Simulation summary

Q: What does r2SCAN+rVV10//rev-vdW-DF2 give for Si-terminated hexagonal MoSi₂(101̄1) with adsorbed SiHF₃ (remark: the same calculation in rev-vdW-DF2 missed its lab check on binding energies)?
A: The ΔG of adsorption at 200 °C and a pressure of 10 Pa, harmonic adsorbate model is 0.83 eV, the ΔG of adsorption at 300 °C and a pressure of 10 Pa, harmonic adsorbate model is 1.04 eV and the ΔG of adsorption at 400 °C and a pressure of 10 Pa, harmonic adsorbate model is 1.25 eV.

Task: estimate the r2SCAN ΔSCF on r2SCAN+rVV10 geometries result for an N atom (bonded to 2 C and Ta, and to Mo of the surface; one of 3 alike) of intact adsorbed Ta(NMe2)5 on bare Mo(110) slab (coverage 0.89 per nm²) (remark: its lab check passed, but had no case like this; partly dissociated, with a bond stretched by over 18%; at best metastable, as a reacted form is lower).
Answer: nitrogen 1s electron binding energy below the Fermi level after calibration against a single experimental peak 398.55 eV

Q: What does LAK on r2SCAN geometries give for an O atom (bonded to 3 In and 1 Ga; 3.59 Å from the defect) at an O vacancy holding two H (charge +2; as one H on metal and a hydroxyl; the missing O was bonded to 3 In and 1 Ga; nearest metals Ga at 1.9 Å, In at 2.3 Å, In at 2.4 Å, In at 2.6 Å and In at 3.5 Å) in amorphous InGaZnO₄ with a low mass density of 5.53 g cm⁻³ (remark: such values missed their lab check; a learned potential made the glass; includes a lasting rearrangement of the glass)?
A: The ¹⁷O QCC (C_Q) is -2.19 MHz.

Q: What does HSE06 on r2SCAN+rVV10 geometries give for rock-salt AlN co-doped with 25 at.% Zn and 25 at.% Zr (cation basis) (stress-free, one quasi-random Al24Zn12Zr12N48 cell) (remark: not checked against measurements)?
A: The valence band edge relative to the wurtzite VBM, with levels aligned at the anions is -0.02 eV and the conduction band minimum relative to that of the wurtzite phase, anion-aligned is -0.36 eV.

Task: estimate the r2SCAN-D4//PBE0-D3(BJ) result for the gas-phase reaction Ge(NH2)4 → Ge(NH2)3 + NH2 (remark: not checked against measurements).
Answer: bond dissociation enthalpy at 298 K 338.4 kJ mol⁻¹

Task: estimate the optB88-vdW//rev-vdW-DF2 result for TaCp(CO) adsorbed on N-terminated ε-TaN(10-11) (remark: the same calculation in rev-vdW-DF2 missed its lab check).
Answer: formation energy relative to Ta(s), CH₄(g), H₂O(g) and H₂(g) 3.50 eV

Task: estimate the r2SCAN-D4//ωB97X-D3(BJ) result for the reactant-complex minimum on the gas-phase potential energy surface for MoOF₄ + C₆H₅OH → MoO(OC₆H₅)F₃ + HF (singlet; second reactant: a molecular model of a phenolic hydroxyl; surface modeled: an oxidised carbon mask, or a resist) (remark: not checked against measurements).
Answer: enthalpy relative to the separated reactants at 298 K -56.3 kJ mol⁻¹

Q: What does transition-state theory on optB88-vdW//r2SCAN+rVV10 give for the reaction HfCp(NMe2)3 → C11H22HfN3* + H* (by C-H scission; HfCp(NMe2)3 = (cyclopentadienyl)tris(dimethylamido)hafnium) at a full inhibitor layer of 2,2,6,6-tetramethyl-3,5-heptanedione (enol) (bound by Hthd → C11H19O2* + ½ H2; 1.9 per nm²), less one molecule per cell, on bare Ru(0001) (1.57 nm² cell, gas at 10 Pa) (remark: not checked against measurements; the inhibitors move aside, over an unknown barrier; with estimated vibrations)?
A: The Arrhenius activation energy of the reaction from the adsorbed state at 250 °C is 0.77 eV, the log10 of the rate constant from the adsorbed state in s⁻¹ at 250 °C is 5.7, the log10 of the backward rate constant (s⁻¹) at 250 °C is 4.2 and the log10 of the fraction of impinging molecules that react at 250 °C is 0.0.

Task: estimate the PBE0-D3(BJ)//ωB97X-D3(BJ) result for the gas-phase dissociation BOI → BO + I (remark: not checked against measurements).
Answer: bond dissociation energy at 0 K 3.66 eV

Task: estimate the r²SCAN result for a copper interstitial in m-HfO₂ (net spin 0 μB at charge +3 and 1 μB at charge +2) (remark: such values missed their lab check).
Answer: reorganization energy in charge state +3, from the optimized geometry of charge state +2 0.78 eV, mean number of phonons emitted (Huang–Rhys factor) on relaxing in charge state +3 from the charge +2 geometry 16, effective phonon energy ħΩ in charge state +3, along the +3/+2 configuration coordinate 38 meV, reorganization energy in charge state +2, from the optimized geometry of charge state +3 0.95 eV, mean number of phonons emitted (Huang–Rhys factor) on relaxing in charge state +2 from the charge +3 geometry 20 and effective phonon energy ħΩ in charge state +2, along the +3/+2 configuration coordinate 39 meV

Q: What does transition-state theory on r2SCAN+rVV10 give for the reaction H2 → H* + H* on Cu(111) (clean surface) (0.88 nm² cell, gas at 10 Pa) (remark: this method missed its lab check on barriers; assumes that the H is carried off)?
A: The log₁₀ of the net reaction rate per surface site (s⁻¹) at 150 °C, side reactions ignored is -0.3, the log₁₀ of the net reaction rate per surface site (s⁻¹) at 250 °C, side reactions ignored is 0.4, the log₁₀ of the net reaction rate per surface site (s⁻¹) at 350 °C, side reactions ignored is 0.8 and the log₁₀ of the net reaction rate per surface site (s⁻¹) at 450 °C, side reactions ignored is 1.2.

Q: What does HSE06 give for phosphorus replacing oxygen in alpha-quartz SiO₂ (charge +1, spin 1, about C1 symmetry, nucleus: P with 2 Si at 2.21 to 2.23 Å, part of the defect and with the most spin) (remark: the ground state is unsure; the isotropic part lacks core polarization)?
A: The eigenvalue of A(³¹P) closest to zero is 170 MHz, the ³¹P principal hyperfine coupling constant (intermediate in magnitude) is 574 MHz and the ³¹P principal hyperfine coupling constant (largest in magnitude) is 645 MHz.